Calculated properties

Q: What does r2SCAN+rVV10 give for a surface Ti atom (bonded to 5 O and H; 0.9 Å below the adsorbate-free surface's top heavy atom) beside intact adsorbed trisilylamine on pristine (101) facet of anatase TiO2 (adsorbate coverage of 0.86 per nm²) (remark: at best metastable, as a reacted form is lower)?
A: The shortest bond length Ti-O is 1.79 Å, the longest bond length Ti-O is 2.03 Å and the bond length Ti-H is 2.20 Å.

Q: What does r2SCAN+rVV10 give for a Ti atom (in C6H15O3Ti; bonded to 3 O, and to 2 O of the surface) of the adsorbed product of the step O-Ti(OiPr)3* + H2O → O-Ti(OH)(OiPr)2* + iPrOH (earlier: Ti(OiPr)4 binds at O-H and loses OiPr as iPrOH) on hydroxylated monoclinic HfO2(-111), with 2.3 terminal OH and 2.3 bridging OH per nm² (coverage 0.76 per nm²) (remark: the product may have lower forms)?
A: The shortest bond length Ti-O is 1.80 Å, the longest bond length Ti-O is 1.98 Å, the shortest bond length Ti-O (to the surface) is 1.77 Å, the longest bond length Ti-O (to the surface) is 2.05 Å and the height above the adsorbate-free surface's top heavy atom is 0.6 Å.